Calculated properties

trigonal Ge9C7 (P3m1) was studied in LDA, where its density of states within about 0.4 eV of the Fermi level equals 0.242 states/eV per atom.
Within r2SCAN, Mo4Mn5CrFe2 (C2/m) is found to have a density of states within about 0.4 eV of the Fermi level of 1.174 states/eV per atom, a shear modulus (Hill average) of 129.3 GPa, a Young's modulus (Hill average) of 339.2 GPa, a Poisson's ratio (Hill average) of 0.312, a longitudinal speed of sound in a polycrystal of 7.098 km/s and a transverse speed of sound in a polycrystal of 3.711 km/s.
trigonal Ba3Au2Zn2P4 (P-3m1) (at 8 GPa) was studied in r2SCAN, where its density of states within about 0.4 eV of the Fermi level equals 0.151 states/eV per atom.
rhombohedral MgMnRu2 (R-3m) (+3% biaxial strain in the (0001) plane) was studied in PBEsol, where its density of states within about 0.4 eV of the Fermi level equals 1.132 states/eV per atom, its largest spin moment on one atom equals 2.480 μB, its energy relative to the unstrained cell equals 26.39 meV/atom and its mean in-plane stress, positive in tension equals 10.14 GPa.
monoclinic KHf2PbO6 (C2/c) (on the lattice of KTi2PbO6) was studied in LDA, where its density of states within about 0.4 eV of the Fermi level equals 0.197 states/eV per atom.
Within TM, tetragonal ordered Mo0.5W0.5Si2 (P4/nmm) (+2% biaxial strain in the (001) plane, other dimensions held) is found to have a density of states within about 0.4 eV of the Fermi level of 0.113 states/eV per atom, an energy relative to the unstrained cell of 17.80 meV/atom and a mean in-plane stress, positive in tension of 10.41 GPa.
Within BEEF-vdW, monoclinic Ni5Sn (C2/m) (spins ferromagnetic) is found to have a density of states within about 0.4 eV of the Fermi level of 1.417 states/eV per atom, a spin polarisation near the Fermi level of -15.42 % and a largest spin moment on one atom of 0.186 μB.
Within LDA, orthorhombic MnFe8Pd3 (Pmmm) is found to have a density of states within about 0.4 eV of the Fermi level of 1.112 states/eV per atom, a spin polarisation near the Fermi level of -34.17 % and a largest spin moment on one atom of 3.182 μB.